Computed values

Within HSE06 + spin-orbit coupling, hole carriers in rhombohedral Ba2MgB6O12 in R-3, No. 148 is found to have a Seebeck coefficient at 600 K and a carrier concentration of 1e+18 cm⁻³ of 770 μV/K, a Seebeck coefficient at 600 K and a carrier concentration of 1e+19 cm⁻³ of 572 μV/K, a Seebeck coefficient at 600 K and a carrier concentration of 1e+20 cm⁻³ of 373 μV/K and a Seebeck coefficient at 600 K and a carrier concentration of 1e+21 cm⁻³ of 171 μV/K.
Within r²SCAN + spin-orbit coupling, electron transport in orthorhombic Sr3Rh8B6 in Fmmm, No. 69 (remark: The undoped crystal's own electrons and holes change the coefficient by 10 μV/K or more up to 10²¹ per cm³ at 300 K, up to 10²¹ at 600 K and up to 10²¹ at 900 K, and the second set's often at heavier doping and lower temperature too. Those values, of which some even have their sign reversed, hang on the overlap, and on giving electrons and holes the same relaxation time. r2SCAN can close a real gap. HSE06 gives these bands no gap) is found to have a Seebeck coefficient at 300 K and a carrier concentration of 1e+18 cm⁻³ of 2 μV/K, a Seebeck coefficient at 300 K and a carrier concentration of 1e+19 cm⁻³ of 2 μV/K, a Seebeck coefficient at 300 K and a carrier concentration of 1e+20 cm⁻³ of 3 μV/K and a Seebeck coefficient at 300 K and a carrier concentration of 1e+21 cm⁻³ of 6 μV/K.
Within r²SCAN+U and HSE06, iseite (Mn2Mo3O8) is found to have an ωLO,max of 829 cm^-1.
trigonal Ti3O in P-31c, No. 163 was studied in r²SCAN, where its thermal pressure coefficient along the a axis at 300 K equals 3.3 MPa/K, its thermal pressure coefficient along the b axis at 300 K equals 3.3 MPa/K and its compressive thermal stress along c per unit temperature rise in a fixed cell at 300 K equals 4.1 MPa/K.
Within r²SCAN+U, CrSnAsO6 in P42nm is found to have an E_above_hull of 28 meV/atom, a crystallographic density Dx of 6.10 g/cm3 and an energy of formation including the spin-orbit interaction of -1.849 eV atom⁻¹.
Hole carriers in cubic K4BaU3O12 in Im-3m, No. 229 was studied in r²SCAN + spin-orbit coupling, where its Seebeck coefficient at 300 K and a carrier concentration of 1e+18 cm⁻³ equals 581 μV/K, its Seebeck coefficient at 300 K and a carrier concentration of 1e+19 cm⁻³ equals 384 μV/K, its Seebeck coefficient at 300 K and a carrier concentration of 1e+20 cm⁻³ equals 195 μV/K and its Seebeck coefficient at 300 K and a carrier concentration of 1e+21 cm⁻³ equals 61 μV/K.
Hole carriers in orthorhombic Rb2AgNbS4 in Fddd, No. 70 was studied in r²SCAN + spin-orbit coupling, where its peak thermoelectric power factor per relaxation time at 300 K equals 12 ×10¹⁰ W/(m K² s), its peak thermoelectric power factor per relaxation time at 600 K equals 27 ×10¹⁰ W/(m K² s) and its peak thermoelectric power factor per relaxation time at 900 K equals 37 ×10¹⁰ W/(m K² s).
Within r²SCAN, NaCrSeS in R3m (at 300 K) is found to have a phonon frequency at 50% of cumulative κ_lat (grain size 100 nm) of 97 cm^-1 and a phonon frequency at 90% of cumulative κ_lat (grain size 100 nm) of 181 cm^-1.
Within r²SCAN + spin-orbit coupling, hole carriers in B2 SrS is found to have a maximum S²σ/τ at 600 K for abs(S) ≥ 100 μV/K of 41 ×10¹⁰ W/(m K² s).
orthorhombic CdVO3Cl in Pnma, No. 62 was studied in r²SCAN, where its frequency of the strongest IR mode equals 480 cm^-1, its IR intensity of the most intense mode equals 1281 km/mol, its IR intensity summed over all modes equals 4865 km/mol and its ωLO,max equals 1055 cm^-1.
Electrons in Nb5Ga13 in Cmmm was studied in r²SCAN + spin-orbit coupling (remark: The undoped crystal's own electrons and holes change the coefficient by 10 μV/K or more up to 10²¹ per cm³ at 300 K, up to 10²¹ at 600 K and up to 10²¹ at 900 K, and the second set's often at heavier doping and lower temperature too. Those values, of which some even have their sign reversed, hang on the overlap, and on giving electrons and holes the same relaxation time. HSE06 gives these bands no gap), where its Seebeck coefficient at 300 K and a carrier concentration of 1e+18 cm⁻³ equals 11 μV/K, its Seebeck coefficient at 300 K and a carrier concentration of 1e+19 cm⁻³ equals 11 μV/K, its Seebeck coefficient at 300 K and a carrier concentration of 1e+20 cm⁻³ equals 11 μV/K and its Seebeck coefficient at 300 K and a carrier concentration of 1e+21 cm⁻³ equals 10 μV/K.
Within r²SCAN and HSE06, orthorhombic Gd3ScO6 in Cmc2_1, No. 36 is found to have a 44 component of the elastic stiffness tensor in Voigt notation of 49.0 GPa, a 55 component of the elastic stiffness tensor in Voigt notation of 54.4 GPa and a 66 component of the elastic stiffness tensor in Voigt notation of 39.5 GPa.
tetragonal Ta2Te in P4/nmm, No. 129 was studied in r²SCAN+rVV10, where its Ta root mean square displacement (1D RMSD) at 0 K equals 0.030 Å and its Te root mean square displacement (1D RMSD) at 0 K equals 0.036 Å.
Within r²SCAN+U, orthorhombic Ni3O4 in Cmmm, No. 65 is found to have a u_rms(Ni) along a at 298 K of 0.061 Å, a u_rms(Ni) along b at 298 K of 0.061 Å, a root-mean-square displacement of nickel along the c axis at 298 K of 0.055 Å, a u_rms(O) along a at 298 K of 0.068 Å, a u_rms(O) along b at 298 K of 0.065 Å and a root-mean-square displacement of oxygen along the c axis at 298 K of 0.064 Å.
Hole carriers in monoclinic AgAuS in P2_1/m, No. 11 was studied in HSE06 + spin-orbit coupling, where its Seebeck coefficient at 900 K and a carrier concentration of 1e+18 cm⁻³ equals 402 μV/K, its Seebeck coefficient at 900 K and a carrier concentration of 1e+19 cm⁻³ equals 408 μV/K, its Seebeck coefficient at 900 K and a carrier concentration of 1e+20 cm⁻³ equals 223 μV/K and its Seebeck coefficient at 900 K and a carrier concentration of 1e+21 cm⁻³ equals 89 μV/K.
NiGa5 in I4/mcm was studied in r²SCAN, where its first moment of the normalized nickel partial phonon density of states equals 169 cm^-1 and its first moment of the normalized gallium partial phonon density of states equals 132 cm^-1.
Within HSE06 + spin-orbit coupling, electron transport in cubic Ru2ZrSi in Fm-3m, No. 225 is found to have a Seebeck coefficient at 300 K and a carrier concentration of 1e+18 cm⁻³ of -687 μV/K, a Seebeck coefficient at 300 K and a carrier concentration of 1e+19 cm⁻³ of -489 μV/K, a Seebeck coefficient at 300 K and a carrier concentration of 1e+20 cm⁻³ of -293 μV/K and a Seebeck coefficient at 300 K and a carrier concentration of 1e+21 cm⁻³ of -114 μV/K.
The tellurium 3d core state in rhombohedral PtTe in R-3m, No. 166 (reference: NiTe2, in space group 164) was studied in r²SCAN, where its core-electron binding energy (CEBE) measured from the Fermi level equals 572.80 eV, its ΔBE equals 0.18 eV, its initial-state core-level shift equals 0.11 eV and its screening contribution to the core-level shift equals 0.07 eV.
Within r²SCAN, Zn2SiO5 in Imm2 is found to have an atomic volume of 14 Å³/atom.
AgAuP3 in C2/m was studied in r²SCAN, where its ωLO,max equals 462 cm^-1.
Within r²SCAN, triclinic InAsO4·H2O in P-1, No. 2 is found to have a minimum H–O interatomic distance of 0.98 Å, a minimum As–O interatomic distance of 1.66 Å and a minimum In–O interatomic distance of 2.09 Å.
Within r²SCAN, monoclinic CaAl4O7 in C2/c, No. 15 is found to have a slope of Eg(T) at T = 300 K of -1.14 meV/K, a zero-point renormalization of the band gap of -773 meV, a total bandgap shift (zero-point + thermal) at 300 K of -962 meV, a temperature-induced bandgap shift from 0 K to 300 K of -189 meV and an orientationally averaged clamped-ion permittivity of 2.70.
monoclinic CsTiI3 in C2/c, No. 15 was studied in r²SCAN+U+rVV10 and PBEsol+U, where its clamped-ion dielectric permittivity ε(∞) equals 3.91, its phonon contribution to the static permittivity equals 3.46, its refractive index equals 1.98, its birefringence δ equals 0.050, its below-bandgap Fresnel reflectance equals 0.108 and its αe equals 23.4 Å³ per formula unit.
Within r²SCAN+rVV10, monoclinic InTeI in P2_1/c, No. 14 is found to have an average on-site IFC (In) of 118 N/m, an average on-site IFC (Te) of 105 N/m and an average on-site IFC (I) of 50 N/m.